Q: What does r2SCAN meta-GGA give for Pt diffusion along the (11-21)[1-100] symmetric tilt grain boundary in hcp Ru (remark: this method missed its lab check)?
A: The migration energy of the substitutional platinum–ruthenium vacancy complex along [1-100] is 1.55 eV and the migration energy of the substitutional platinum–ruthenium vacancy complex along [11-2-6] is 1.55 eV.